Calculations on NaHf2N3 (space group Cmcm) with r2SCAN shifted to the HSE06 gap yield a long-wavelength refractive index of 2.49, a high-frequency relative permittivity of 6.18, an index of refraction n for 589 nm light of 2.59, a Δn (long-wavelength limit) of 0.066, a birefringence (λ = 589 nm) of 0.367 and an optical absorption edge at 1 μm⁻¹ (direct transitions only) of 1.64 eV.

Calculations on Cu2MgSi4O12 (space group P-1) with r2SCAN shifted to the HSE06 gap yield a long-wavelength refractive index of 1.95, a high-frequency relative permittivity of 3.79, an index of refraction n for 589 nm light of 2.09, a Δn (long-wavelength limit) of 0.452, a birefringence (λ = 589 nm) of 0.616 and a νd of 6.2.

Calculations on Hf2ON2 (space group P1, no. 1) with r2SCAN shifted to the HSE06 gap yield a long-wavelength refractive index of 2.48, a high-frequency relative permittivity of 6.14, an index of refraction n for 589 nm light of 2.58, a Δn (long-wavelength limit) of 0.037, a birefringence (λ = 589 nm) of 0.044 and a νd of 20.

Calculations on LuCeO3 (space group Pnma, no. 62) with r2SCAN+U shifted to the HSE06 gap yield a long-wavelength refractive index of 1.96, a high-frequency relative permittivity of 3.83, an index of refraction n for 589 nm light of 1.99, a Δn (long-wavelength limit) of 0.040, a birefringence (λ = 589 nm) of 0.042 and a νd of 51.

With r2SCAN+rVV10 shifted to the HSE06 gap, we obtain for C7H4BClF3KO (space group P21/c) a long-wavelength refractive index of 1.67, a high-frequency relative permittivity of 2.79, an index of refraction n for 589 nm light of 1.71, a Δn (long-wavelength limit) of 0.288, a birefringence (λ = 589 nm) of 0.328 and a νd of 23.

With r2SCAN+rVV10 shifted to the HSE06 gap, we obtain for SnMnZnCuSe4 (space group I-4, no. 82) a long-wavelength refractive index of 4.14, a high-frequency relative permittivity of 17.1, an index of refraction n for 589 nm light of 2.86, a Δn (long-wavelength limit) of 1.493, a birefringence (λ = 589 nm) of 0.627 and an optical absorption edge at 1 μm⁻¹ (direct transitions only) of 0.61 eV.

Calculations on OsAg3F8 (space group P2, no. 3) with r2SCAN+rVV10 shifted to the HSE06 gap yield a long-wavelength refractive index of 1.90, a high-frequency relative permittivity of 3.59, an index of refraction n for 589 nm light of 2.14, a Δn (long-wavelength limit) of 0.173, a birefringence (λ = 589 nm) of 0.525 and an optical absorption edge at 1 μm⁻¹ (direct transitions only) of 1.60 eV.

Calculations on CrMnMg14O16 (space group Pmmm, no. 47) with r2SCAN+U shifted to the HSE06 gap yield a long-wavelength refractive index of 1.74, a high-frequency relative permittivity of 3.03, an index of refraction n for 589 nm light of 1.78, a Δn (long-wavelength limit) of 0.066, a birefringence (λ = 589 nm) of 0.125 and an optical absorption edge at 1 μm⁻¹ (direct transitions only) of 2.93 eV.

Calculations on YbCaI4 (space group C2/m, no. 12) with r2SCAN shifted to the HSE06 gap with spin–orbit coupling yield a long-wavelength refractive index of 1.92, a high-frequency relative permittivity of 3.68, an index of refraction n for 589 nm light of 2.01, a Δn (long-wavelength limit) of 0.084, a birefringence (λ = 589 nm) of 0.150 and an optical absorption edge at 1 μm⁻¹ (direct transitions only) of 2.63 eV.

With r2SCAN+U shifted to the HSE06 gap, we obtain for MnPb4Sb3O13 (space group Cm, no. 8) a long-wavelength refractive index of 2.24, a high-frequency relative permittivity of 5.00, an index of refraction n for 589 nm light of 2.35, a Δn (long-wavelength limit) of 0.056, a birefringence (λ = 589 nm) of 0.048 and an optical absorption edge at 1 μm⁻¹ (direct transitions only) of 2.25 eV.

With r2SCAN shifted to the HSE06 gap, we obtain for La6Ge2VS14 (space group P3, no. 143) a long-wavelength refractive index of 2.47, a high-frequency relative permittivity of 6.11, an index of refraction n for 589 nm light of 2.62, a Δn (long-wavelength limit) of 0.025, a birefringence (λ = 589 nm) of 0.034 and an optical absorption edge at 1 μm⁻¹ (direct transitions only) of 2.43 eV.

Calculations on YTm2HoN4 (space group P2/m, no. 10) with r2SCAN shifted to the HSE06 gap yield a long-wavelength refractive index of 2.95, a high-frequency relative permittivity of 8.70, an index of refraction n for 589 nm light of 3.01, a Δn (long-wavelength limit) of 0.003, a birefringence (λ = 589 nm) of 0.008 and an optical absorption edge at 1 μm⁻¹ (direct transitions only) of 1.40 eV.

With r2SCAN shifted to the HSE06 gap, we obtain for CsSbP2O8 (space group R-3, no. 148) a long-wavelength refractive index of 1.62, a high-frequency relative permittivity of 2.63, an index of refraction n for 589 nm light of 1.64, a Δn (long-wavelength limit) of 0.039, a birefringence (λ = 589 nm) of 0.045 and a νd of 55.

Calculations on CsLiUCl5 (space group C2/c) with r2SCAN+U shifted to the HSE06 gap yield a long-wavelength refractive index of 1.65, a high-frequency relative permittivity of 2.73, an index of refraction n for 589 nm light of 1.69, a Δn (long-wavelength limit) of 0.012, a birefringence (λ = 589 nm) of 0.019 and a νd of 17.

Calculations on SrCaPbCl6 (space group P42nm) with r2SCAN+rVV10 shifted to the HSE06 gap yield a long-wavelength refractive index of 1.76, a high-frequency relative permittivity of 3.09, an index of refraction n for 589 nm light of 1.79, a Δn (long-wavelength limit) of 0.042, a birefringence (λ = 589 nm) of 0.044 and a νd of 30.

With r2SCAN shifted to the HSE06 gap, we obtain for PdAg2F4 (space group P2_1/c, no. 14) a long-wavelength refractive index of 1.91, a high-frequency relative permittivity of 3.65, an index of refraction n for 589 nm light of 1.98, a Δn (long-wavelength limit) of 0.126, a birefringence (λ = 589 nm) of 0.154 and a νd of 16.